Calculated properties

appearance of H⁺ from gaseous SnH3I under electron impact (co-products: SnH2I + 2 e⁻); CCSD(T)//ωB97X-D3(BJ) (remark: not checked against measurements); thermodynamic threshold (T = 0 K): 16.71 eV